Computed values

Q: What does RPBE//rev-vdW-DF2 give for the step NH3* + I* → NH2* + HI* on NbSi2(10-12) with Si termination (remark: not checked against measurements)?
A: The reaction energy (each species adsorbed separately) is 0.98 eV.

Task: estimate the optB88-vdW//rev-vdW-DF2 result for the elementary step Ru(CH2CHCH2)* + O* → Ru(CH2CCH2)* + OH* on Ru(0001) (remark: this method puts whole depositions too far uphill).
Answer: reaction energy (each species adsorbed separately) 0.78 eV

Q: What does RPBE//rev-vdW-DF2 give for the step TiCl4* + H* → TiCl3* + HCl* on Al3Ti(110) with Al termination (remark: this method puts whole depositions too far uphill)?
A: The reaction energy (each species adsorbed separately) is 1.32 eV.

Q: What does rev-vdW-DF2 give for the acac* → CH3CCHC(CH3)O* + O* reaction on aluminum/nickel-terminated NiAl(110) (acac: acetylacetonate) (remark: not checked against measurements)?
A: The reaction energy (each species adsorbed separately) is -0.13 eV.

Task: estimate the optB88-vdW//r2SCAN+rVV10 result for the reaction O-H* + HfI4 → O-HfI3* + HI on amorphous Ta2O5 with 4.7 OH per nm² (1.27 nm² cell) (remark: not checked against measurements; one patch of a glass that a learned potential made; the slab has a lower form).
Answer: reaction energy (from the separated reactants to the adsorbed products) -2.23 eV, reaction energy (from the separated reactants to the separated products) -1.66 eV and desorption energy of the gaseous product 0.57 eV

Q: What does ωB97M-V//r2SCAN+rVV10 give for the reaction C4H10N* + H2O → BuNH2 + OH* at a full inhibitor layer of butylamine (bound by BuNH2 + OH* → C4H10N* + H2O; 4.2 per nm²) on amorphous HfO2 with 6.7 OH per nm² (1.19 nm² cell) (remark: r2SCAN+rVV10 missed its lab check on layers' densities and losses; one patch of a glass that a learned potential made)?
A: The reaction energy (from the separated reactants to the adsorbed products) is -0.74 eV, the reaction energy (from the separated reactants to the separated products) is 0.00 eV and the desorption energy of the gaseous product is 0.74 eV.

Task: estimate the HSE06-D3(BJ)//r2SCAN+rVV10 result for the reaction [C2H3O2]* + AlMe3 → Me* + [C2H3O2]AlMe2* (AlMe3 = trimethylaluminium) at a full inhibitor layer of acetic acid (bound by AcOH + OH* → C2H3O2* + H2O; 5.4 per nm²), less one molecule per cell, on amorphous Al2O3 with 7.2 OH per nm² (1.11 nm² cell) (remark: not checked against measurements; a chelated product may be lower; one patch of a glass that a learned potential made; other bonds change too; the reference layer relaxed to a lower form; the slab has a lower form).
Answer: reaction energy (from the separated reactants to the adsorbed products) -0.40 eV

Q: What does r2SCAN+rVV10//rev-vdW-DF2 give for the reaction Ir(MeCp)(cod)* + O* → Ir(cyclo[C(CH2)CHCHCHCH])(cod)* + OH* on Ir(111) (cod: 1,5-cyclooctadiene) (remark: this method puts whole depositions too far uphill)?
A: The reaction energy (each species adsorbed separately) is -2.92 eV.

Task: estimate the rev-vdW-DF2 result for the reaction CH* → C* + H* on Si-terminated MnP-type RhSi(011) (axes b < a < c) (remark: not checked against measurements).
Answer: reaction energy (each species adsorbed separately) 0.65 eV

Task: estimate the ωB97M-V//r2SCAN+rVV10 result for the reaction N-H* + Ru(EtCp)2 → N-Ru(EtCp)* + EtCpH (Ru(EtCp)2 = bis(ethylcyclopentadienyl)ruthenium) at a full inhibitor layer of methanesulfonic acid (bound by MeSO3H + NH2* → CH3SO3* + NH3; 3.4 per nm²), less one molecule per cell, on a-Si3N4 with 4.3 NH2/nm² and 4.3 NH/nm² (1.16 nm² supercell) (remark: not checked against measurements; its edge-sharing tetrahedra may be unusually reactive; one patch of a glass that a learned potential made; the separated products may be too high; the slab has a lower form).
Answer: reaction energy (from the separated reactants to the separated products) 2.38 eV

Task: estimate the RPBE//rev-vdW-DF2 result for bond cleavage in HN(CH3)2* yielding N(CH3)2* and H* on the Mo/N-terminated (001) facet of β-phase Mo2N (remark: not checked against measurements).
Answer: reaction energy (each species adsorbed separately) 0.18 eV

Task: estimate the ωB97M-V//r2SCAN+rVV10 result for the reaction [C6H5N]H* + HfCl4 → [C6H5N]HfCl3* + HCl at a full inhibitor layer of aniline (bound by aniline + OH* → C6H6N* + H2O; 2.3 per nm²) on hydroxylated m-ZrO2(-111) with 4.5 × 10¹⁴ bridging OH/cm² (1.33 nm² supercell) (remark: not checked against measurements).
Answer: reaction energy (from the separated reactants to the separated products) -1.19 eV

Task: estimate the HSE06-D3(BJ)//r2SCAN+rVV10 result for the reaction SiHCl(g) → SiHCl* (addition to dangling bonds; the Si atom bridges the two sites) at the two atoms of one dimer (bare Si and bare Si) on silicon (001)-2x1 passivated with chlorine except at the sites involved (2.36 nm² supercell) (remark: not checked against measurements).
Answer: reaction energy (from the separated reactants to the product) -3.40 eV

Task: estimate the ωB97M-V//r2SCAN+rVV10 with a CCSD(T) cluster correction result for the reaction O-H* + Si2H6 → O-SiH3* + SiH4 on amorphous Si2N2O with 1.7 NH2, 3.4 OH and 3.4 NH per nm² (1.18 nm² cell) (remark: not checked against measurements; its edge-sharing tetrahedra may be unusually reactive; one patch of a glass that a learned potential made; the slab has a lower form).
Answer: reaction energy (from the separated reactants to the adsorbed products) -1.41 eV, reaction energy (from the separated reactants to the separated products) -1.15 eV and desorption energy of the gaseous product 0.27 eV

Task: estimate the RPBE//rev-vdW-DF2 result for NH_ads + O_ads -> OH_ads + N_ads on Al3Ta(110) (Al-terminated) (remark: not checked against measurements).
Answer: reaction energy (each species adsorbed separately) 0.83 eV

Q: What does r2SCAN+rVV10//rev-vdW-DF2 give for the surface reaction CH2OH* → HCHO* + H* on the Al-terminated γ-TiAl(110) surface (remark: not checked against measurements; the slab's lower magnetic state isn't used)?
A: The reaction energy (each species adsorbed separately) is -1.46 eV.

Q: What does r2SCAN+rVV10 give for the reaction [C5H14NSi]* + Mo(NMe2)4 → NMe2* + [C5H14NSi]Mo(NMe2)3* (Mo(NMe2)4 = tetrakis(dimethylamido)molybdenum) at a full inhibitor layer of (dimethylamino)trimethylsilane (bound by SiMe3(NMe2) → SiC5H14N* + ½ H2; 2.0 per nm²) on bare Mo(110) (1.54 nm² cell) (remark: not checked against measurements)?
A: The reaction energy (from the separated reactants to the adsorbed products) is 0.33 eV.

Task: estimate the rev-vdW-DF2 result for the dissociation of adsorbed PH into H and P adatoms on Si-terminated PtSi(011) (lattice constants b < a < c) (remark: not checked against measurements).
Answer: reaction energy (each species adsorbed separately) -0.27 eV

Q: What does optB88-vdW//r2SCAN+rVV10 give for the reaction Ge-H* + SnCl4 → Ge-Cl* + SnHCl3 on H-passivated Ge(100)-2×1 with each dimer atom bonded to one H (1.28 nm² supercell) (remark: not checked against measurements)?
A: The reaction energy (from the separated reactants to the adsorbed products) is -0.55 eV, the reaction energy (from the separated reactants to the separated products) is -0.15 eV and the desorption energy of the gaseous product is 0.41 eV.

Q: What does ωB97M-V//r2SCAN+rVV10 give for the reaction OH* + HexSH → C6H13S* + H2O (HexSH = hexanethiol) on a-SiO2 slab with 4.1 surface OH per nm² (1.45 nm² supercell) (remark: not checked against measurements; one patch of a glass that a learned potential made; the slab has a lower form)?
A: The reaction energy (from the separated reactants to the adsorbed products) is -0.07 eV, the reaction energy (from the separated reactants to the separated products) is 0.29 eV, the reaction energy (from the separated reactants to the separated products, with the surface annealed) is 0.19 eV and the desorption energy of the gaseous product is 0.36 eV.

Q: What does optB88-vdW//rev-vdW-DF2 give for the step from SiH4* + Cl* to SiH3* + HCl* on the C49-TiSi2(021) slab terminated by silicon (axes chosen so that b > c > a) (remark: not checked against measurements)?
A: The reaction energy (each species adsorbed separately) is 0.55 eV.

Q: What does r2SCAN+rVV10 give for the reaction In(CH3)3(g) + NH2* → NH(In(CH3)2)* + CH4(g) (exchange with a surface group; the two bonds swap partners) at a surface Al atom on otherwise uncovered (10-10) surface of AlN (H bonded to a neighbouring N, A = 1.23 nm² per cell) (remark: not checked against measurements; other bonds change too; the reference surface relaxed to a lower form; the surface rearranged as it relaxed)?
A: The reaction energy (from the separated reactants to the separated products) is -1.68 eV, the reaction energy (from the separated reactants to the adsorbed products, before desorption) is -1.95 eV and the desorption energy of the gaseous product is 0.27 eV.

Q: What does rev-vdW-DF2//r2SCAN+rVV10 give for the reaction [C2H5O]* + HfCl4 → Cl* + [C2H5O]HfCl3 at a full inhibitor layer of ethanol (bound by EtOH → C2H5O* + ½ H2; 6.7 per nm²), less one molecule per cell, on clean (110) surface of tungsten (1.48 nm² supercell) (remark: not checked against measurements; the reference layer relaxed to a lower form)?
A: The reaction energy (from the separated reactants to the adsorbed products) is -0.84 eV.

Task: estimate the RPBE//rev-vdW-DF2 result for the reaction Al(CH3CH(CH2)CH3)(CH2CHCH2)* → Al(CH3CH(CH2)CH3)* + CH2CHCH2* on Al/Co-terminated CoAl(110) (remark: this method puts whole depositions too far uphill).
Answer: reaction energy (each species adsorbed separately) -0.30 eV